Calculated properties

crystal	symmetry	case	functional	Si displacement from the ideal lattice site [Å]
alpha-Al<sub>2</sub>O<sub>3</sub>	R-3c	Si-on-O substitution (SiO), net charge +4, off-centre Si in the optimised geometry, akin to an interstitial with an adjacent vacancy	DFT-r2SCAN	1.17
wurtzite AlN	-	Si-on-N substitution (SiN), in the q = -1 charge state	DFT-r2SCAN	0.00